NbSi2 (P6222), C40 structure, uniaxial tension along [0001], all other stress components relaxed by RPBE -> tensile stress (true) at 15% extension 31.6 GPa